DFT results

With PBEsol, we obtain for ZrTi2CoSi4 (Pm) a formation energy from the elements of -0.7 eV atom⁻¹.

Calculations on Ta3VO10 (Pm) with PBEsol yield a formation energy from the elements of -2.7 eV atom⁻¹.

Calculations on cubic Hf4C3N (#221) with r2SCAN yield a formation energy from the elements of -1.4 eV atom⁻¹.

Calculations on orthorhombic tantalum niobium tungsten carbide TaNb2WC4 (#25) with revPBE (remark: doubtful: it includes the strain energy of another functional's geometry) yield a formation energy from the elements of -0.2 eV atom⁻¹.

With PBEsol, we obtain for calcite-type iron(II) carbonate a formation energy from the elements of -1.2 eV atom⁻¹. When it is measured, the formation enthalpy is -747.68 kJ/mol (siderite, 298 K).

With SevenNet-0 (machine-learned potential), we obtain for rhombohedral yttrium copper telluride YCu3Te3 (#148) a formation energy from the elements of -0.5 eV atom⁻¹.

With PBE+D3(BJ), we obtain for KLi2AsO4 (I-42m) (remark: doubtful: it includes the strain energy of another functional's geometry) a formation energy from the elements of -1.9 eV atom⁻¹.

Calculations on monoclinic lead bismuth tantalum sulfide Pb2BiTaS6 (#12) with LDA (remark: doubtful: it includes the strain energy of another functional's geometry) yield a formation energy from the elements of -0.6 eV atom⁻¹.

Calculations on rhombohedral gold gallium selenide AuGaSe2 (#160) with SCAN (remark: doubtful: it includes the strain energy of another functional's geometry) yield a formation energy from the elements of -0.2 eV atom⁻¹.

With PBE, we obtain for Cu2CdZnO4 (Pm) a formation energy from the elements of -0.8 eV atom⁻¹.

With SevenNet-0 (machine-learned potential), we obtain for tetragonal Fe-Co-Ni compound Fe3Co2Ni7 (#115) a formation energy from the elements of 0.0 eV atom⁻¹.

Calculations on Y2Bi2PCl (P3m1) with r2SCAN+D3(BJ) yield a formation energy from the elements of -0.9 eV atom⁻¹.